DFT results

Within HSE06, Co_Ga in cubic GaAs (charge -1, spin 3/2, about Td symmetry, nucleus: As with 4 Ga at 2.45 to 2.46 Å, 10.12 Å from the atom with the most spin, mean of 12 alike) (remark: the isotropic part lacks core polarization; in a test radical the isotropic part was over 25% off the all-electron value) is found to have an isotropic part of the ⁷⁵As hyperfine interaction of 1.53 MHz and an axial component T of the As-75 hyperfine tensor (A∥ = a_iso + 2T) of 0.16 MHz.